DFT results

Task: estimate the r2SCAN result for an unsupported 1.83-nm-thick nanosheet with (110) faces, made of Al (Fm-3m) (13-layer slab) (remark: not checked against measurements).
Answer: E − E<sub>bulk</sub> per atom at 0 K 0.121 eV per atom and effective surface energy γ<sub>eff</sub> at 0 K (excess energy per nominal area) 1.12 J/m^2